Calculations on the Cu–N complex (Cu(i)–N(O)) in alpha-Al2O3 (space group R-3c, rhombohedral) (charge -1, spin 1/2, about C1 symmetry, nucleus: O with 4 Al at 1.87 to 1.99 Å, 1.91 Å from the atom with the most spin) with r²SCAN on HSE06 geometries (remark: this charge is never the stable one) yield a quadrupole coupling eQVzz/h of ¹⁷O of 2.74 MHz and a net spin on the atom (in its Voronoi cell) of 0.013 electrons.
With r²SCAN on HSE06 geometries, we obtain for the Sn–Al complex (Sn(Hf)–Al(Hf)) in monoclinic HfO2 (space group P21/c, monoclinic) (charge 0, spin 1/2, about C1 symmetry, nucleus: O with 1 Al at 1.93 Å and 2 Hf at 2.02 to 2.04 Å, 2.63 Å from the atom with the most spin) (remark: a lower, rearranged state exists) a quadrupole coupling eQVzz/h of ¹⁷O of -0.38 MHz and a net spin on the atom (in its Voronoi cell) of 0.043 electrons.
Calculations on the vacancy–Ga complex (Va(O)–Ga(Hf)) in HfZrO4 (space group Pc, monoclinic) (polar orthorhombic phase, Hf and Zr in alternate (001) planes, charge +2, spin 1/2, on the O site with 2 Hf and 1 Zr at a mean 2.11 Å, about C1 symmetry, nucleus: O with 1 Ga at 1.93 Å and 2 Zr at 2.12 to 2.25 Å, 2.64 Å from the atom with the most spin) with r²SCAN on HSE06 geometries yield a quadrupole coupling eQVzz/h of ¹⁷O of -2.78 MHz and a net spin on the atom (in its Voronoi cell) of 0.051 electrons.
With r²SCAN on HSE06 geometries, we obtain for a Cr substitutional on Ti in tetragonal SrTiO3 (space group I4/mcm, tetragonal) (charge +1, spin 1/2, about C1 symmetry, nucleus: O with 1 Cr at 1.78 Å, 1 Ti at 2.13 Å and 3 Sr at 2.70 to 2.80 Å, 1.78 Å from the atom with the most spin, mean of 2 alike) (remark: some of the distortion may be the host's own) a quadrupole coupling eQVzz/h of ¹⁷O of -3.62 MHz and a net spin on the atom (in its Voronoi cell) of 0.056 electrons.
With r²SCAN on HSE06 geometries, we obtain for Si on Hf's site next to Si on Hf's site in HfSiO4 (space group I41/amd) (charge -1, spin 1/2, about C1 symmetry, nucleus: O with 2 Si at 1.60 to 1.63 Å, 2.75 Å from the atom with the most spin) (remark: this charge is never the stable one) a quadrupole coupling eQVzz/h of ¹⁷O of -5.24 MHz and a net spin on the atom (in its Voronoi cell) of 0.059 electrons.
Calculations on C on O's site next to La on Zr's site in monoclinic ZrO2 (space group P21/c) (charge 0, spin 1/2, on the O site with 4 Zr at a mean 2.21 Å, about C1 symmetry, nucleus: O with 3 Zr at 2.03 to 2.16 Å, 4.55 Å from the atom with the most spin) with r²SCAN on HSE06 geometries yield a quadrupole coupling eQVzz/h of ¹⁷O of -0.77 MHz and a net spin on the atom (in its Voronoi cell) of 0.016 electrons.
With r²SCAN on HSE06 geometries, we obtain for a Bi substitutional on Si in sinoite (Si2N2O) (charge -2, spin 1/2, about C1 symmetry, nucleus: O with 1 Si at 1.60 Å and 1 Bi at 2.08 Å, 2.08 Å from the atom with the most spin) (remark: this charge is never the stable one) a quadrupole coupling eQVzz/h of ¹⁷O of 3.85 MHz and a net spin on the atom (in its Voronoi cell) of 0.034 electrons.
Calculations on the vacancy–vacancy complex (Va(O)–Va(O)) in zircon-type ZrSiO4 (charge -1, spin 1/2, about C2 symmetry, nucleus: O with 1 Si at 1.63 Å and 2 Zr at 2.14 to 2.27 Å, 4.03 Å from the atom with the most spin, mean of 2 alike) with r²SCAN on HSE06 geometries (remark: this charge is never the stable one; the sign means little, as η is near 1) yield a quadrupole coupling eQVzz/h of ¹⁷O of -2.51 MHz.
With r²SCAN on HSE06 geometries, we obtain for Ge on Si's site next to interstitial Cu in alpha-quartz SiO2 (space group P3221) (charge +2, spin 1/2, about C1 symmetry, nucleus: O with 1 Si at 1.68 Å, 1 Ge at 1.81 Å and 1 Cu at 1.88 Å, 1.88 Å from the atom with the most spin) a quadrupole coupling eQVzz/h of ¹⁷O of 5.79 MHz and a net spin on the atom (in its Voronoi cell) of 0.074 electrons.
Calculations on Sc on Mg's site next to a vacancy of Mg in MgO (space group Fm-3m) (charge 0, spin 1/2, about Cs symmetry, nucleus: O with 5 Mg at 2.00 to 2.06 Å, 3.06 Å from the atom with the most spin) with r²SCAN on HSE06 geometries (remark: HSE06, which gave the structure, may spread the hole too far) yield a quadrupole coupling eQVzz/h of ¹⁷O of 0.98 MHz and a net spin on the atom (in its Voronoi cell) of 0.058 electrons.
Calculations on a Tc substitutional on Ge in rutile GeO2 (charge +1, spin 1, about C2h symmetry, nucleus: O with 3 Ge at 1.88 to 1.91 Å, 3.45 Å from the atom with the most spin, mean of 4 alike) with r²SCAN on HSE06 geometries (remark: the ground state is unsure) yield a quadrupole coupling eQVzz/h of ¹⁷O of 7.92 MHz and a net spin on the atom (in its Voronoi cell) of 0.008 electrons.
With r²SCAN on HSE06 geometries, we obtain for a Mn substitutional on Sn in rutile SnO2 (space group P42/mnm, tetragonal) (charge +1, spin 2, about C2v symmetry, nucleus: O with 1 Mn at 2.05 Å and 2 Sn at 2.25 Å, 2.05 Å from the atom with the most spin) a quadrupole coupling eQVzz/h of ¹⁷O of -5.92 MHz and a net spin on the atom (in its Voronoi cell) of 0.593 electrons.
Calculations on Ca on Ga's site in beta-Ga2O3 (space group C2/m) (charge +1, spin 1, on the Ga site with 6 O at a mean 2.00 Å, about C1 symmetry, nucleus: O with 2 Ga at 1.91 to 2.06 Å and 1 Ca at 2.31 Å, with the most spin) with r²SCAN on HSE06 geometries yield a quadrupole coupling eQVzz/h of ¹⁷O of -11.1 MHz and a net spin on the atom (in its Voronoi cell) of 0.697 electrons.
Calculations on the Mo–Al complex (Mo(In)–Al(In)) in bixbyite In2O3 (space group Ia-3, cubic) (charge +2, spin 1/2, on the In site with 6 O at a mean 2.18 Å and the In site with 6 O at a mean 2.19 Å, about C1 symmetry, nucleus: O with 1 Mo at 1.94 Å and 3 In at 2.23 to 2.35 Å, 1.94 Å from the atom with the most spin) with r²SCAN on HSE06 geometries yield a quadrupole coupling eQVzz/h of ¹⁷O of 1.83 MHz and a net spin on the atom (in its Voronoi cell) of 0.054 electrons.